First-principles data

At the r2SCAN+rVV10 level, the reaction Ru(EtCp)2 → C14H17Ru* + H* (by C-H scission; Ru(EtCp)2 = bis(ethylcyclopentadienyl)ruthenium) at a full inhibitor layer of benzotriazole (bound by benzotriazole → C6H5N3*; 1.9 per nm²), less one molecule per cell, on bare ruthenium(0001) (1.57 nm² cell) shows a partial charge of the reacting Ru atom at the transition state from Bader analysis of 0.08 e, a partial charge of the reacting C atom at the transition state from Bader analysis of -0.22 e and a partial charge of the reacting H atom at the transition state from Bader analysis of -0.01 e.